First-principles data

Bi₂I₂Mg in R3̄m, rhombohedral, temperature: 300, bands: hse06, doping: 19 | Boltzmann transport at a constant relaxation time (r2SCAN's bands fitted to HSE06's, with spin-orbit coupling) | Seebeck coefficient at 300 K and a hole concentration of 10¹⁹ cm⁻³ in the constant relaxation time approximation 245 μV/K | conductivity mass of holes (p = 10¹⁹ cm⁻³, T = 300 K) 0.37 m_e | N_v*K* (p-type, 10¹⁹ cm⁻³, 300 K) 2.3 | power factor S²σ at optimal hole doping at 300 K for a relaxation time of 10 fs 5.4 μW/(cm K²) | peak thermoelectric power factor (PF) for holes along the most favourable axis at 300 K with a constant relaxation time of 10 fs 7.3 μW/(cm K²) | ratio of the maximum p-type power factor along the best axis to the worst-axis power factor at the same carrier concentration and 300 K 4.3